Calculated properties

compound  symmetry  method  result
CsGaOF2  #57  HSE06 hybrid DFT  calculated minimum direct band gap 5.57 eV; bandgap calculated with spin–orbit coupling (SOC) 5.57 eV
RhO2  #62  r²SCAN+rVV10  shear elastic modulus 76 GPa; Young's modulus 191 GPa